With DFT-LDA, we obtain for the barium fluorosilicate(11-20) surface (R-3m) (thickness t = 3.6 Å) an ionization potential (IP) of 8.41 eV. Calculations on the (001) surface of Sr2Sn (Pnma) (5.0 Å film) with hybrid DFT (HSE06) yield an ionization potential (IP) of 1.99 eV.